monoclinic Ag₈Au₃ (No. 12) / r2SCAN+rVV10 / net magnetization: 0.00 μB per atom
orthorhombic MgTi₃N₄ (No. 65), (201)-oriented surface / r2SCAN meta-GGA / r2SCAN molecular adsorption energy of H₂: -0.07 eV